Computed values

crystal	symmetry	system	functional	result
In3TeSeS	Cm	-	PBE+D3(BJ)	ΔHf -0.4 eV atom⁻¹
ZrSe3	-	2D sheet	r²SCAN	valence band maximum below the vacuum level 5.7 eV
TaSi3C3Sn	Pmm2	-	GGA-PBE	length of lattice vector a 3.053 Å; b-axis lattice constant 7.790 Å; lattice parameter c 5.006 Å
HfCoNiSi2(100) slab	#119	7.4 Å film	GGA-PBEsol	work function 4.5 eV
Cd4TeS3	P-43m	-	Stillinger-Weber (force field)	Voigt–Reuss–Hill shear modulus 33.65 GPa; E_VRH 84.05 GPa; energy of mixing ΔE_mix (reference states: CdTe and CdS, both in space group F-43m) 33.92 meV per atom; ν (Hill average) 0.249; polycrystalline longitudinal sound velocity 4.406 km/s; aggregate shear-wave velocity VS 2.548 km/s
Fe2PtPd	#139	-	PET-OMat-S (machine-learned potential)	compression modulus 64 GPa
Cu2AlInSe4	#82	-	r²SCAN	volume 23 A^3/atom
InGa3Se3S	#156	-	PET-MAD-S 1.6+D3(BJ) (machine-learned potential)	ΔHf -0.7 eV atom⁻¹
MgZn2O3	#36	nitrogen-for-oxygen substitution (next to 2 Mg and 2 Zn), 16.7% N	GGA-PBEsol	net magnetic moment of the simulation cell (spin only) 1 Bohr magnetons; largest on-site spin moment 0.397 Bohr magnetons
Ba2NaOsO6	Fm-3m	Cs substituting for Ba, 1 in 8	GGA-PBE	largest on-site spin moment 0.000 Bohr magnetons
InGaAlP3	Imm2	-	GGA-PBE	computed minimum vertical band gap 1.358 eV
Li6CdBr8	#225	-	GGA-PBEsol	volume 22 A^3/atom